Simulation summary

VInF₃ (C2/m, monoclinic), (010) face, thickness t = 8.0 Å by PBEsol -> specific surface energy 0.4 J m-2